Formula & System & Theory & Remark & Equilibrium charge state for E$_F$ = E$_{VBM}$ of a-Al$_2$O$_3$ [e] & Charge state of lowest formation energy at the conduction band minimum of amorphous Al$_2$O$_3$ [e] \\
\hline
an O vacancy near the interface of amorphous Al2O3 on amorphous SiO2 & 1.7 Å into the amorphous SiO2 from interface 1 & DFT (r2SCAN) & one site in one model; shallow levels aren't counted & 2 & 0.00 \\